We ran rev-vdW-DF2 on H2 on Mo(321) with 1.8 preadsorbed C6H6 per nm² (in-plane cell area 1.67 nm²) (remark: it may split as it lands) and found that its net Bader charge on the adsorbate is -0.19 e, its work function change on adsorption is -0.01 eV and its highest harmonic wavenumber of the adsorbate is 2352 cm-1. We ran r²SCAN+rVV10 on the band of the bend of OH bonded to Ga and In (the highest in wavenumber of 4 such; one mode per cell) at the reacting site after the step O-H* + O-WF5* → (O)2WF4* + HF (earlier: WF6 binds at O-H and loses F as HF) on amorphous InGaZnO4 with 6.9 OH per nm² (1.2 nm² cell) (remark: not checked against measurements; one small patch, and a learned potential made the glass; the product may have lower forms) and found that its infrared intensity (per cell, field normal to the surface) is 5.7 km/mol. When a surface O atom (bonded to H and Si, and to Hf of the adsorbate; 0.6 Å below the adsorbate-free surface's top heavy atom) beside intact adsorbed Hf(OEt)4 on a-SiO2 (4.1 OH/nm²) (adsorbed at an areal density of 0.34/nm²) is calculated with PBEsol ΔSCF on r²SCAN+rVV10 geometries (remark: its lab check passed, but had no case like this; one small patch, and a learned potential made the glass; the surface is metastable, as it has a lower form; at best metastable, as a reacted form is lower), the core-level O 1s binding energy (from the vacuum level of the adsorbate-free surface, calibrated to one measured line) is 539.28 eV and the core-level O 1s binding-energy shift (relative to the substrate's own line) is 1.12 eV. When a complex of silicon substituting for gallium and calcium substituting for gallium (SiGa–CaGa) in GaN (gallium nitride) (charge +1, spin 1/2, about C1 symmetry, nucleus: Si with 4 N at 1.73 to 1.80 Å, part of the defect, 5.36 Å from the atom with the most spin) is calculated with DD-PBE0 on HSE06 geometries (remark: the isotropic part lacks core polarization), the isotropic ²⁹Si hyperfine coupling a is 0.18 MHz and the axial ²⁹Si hyperfine coupling b (A∥ = a + 2b) is -0.10 MHz.